DFT results

With SevenNet-0 (machine-learned potential), we obtain for fluorite-type SiO<sub>2</sub> (space group Fm-3m) an energy relative to the C2221 phase of 1222 meV atom⁻¹.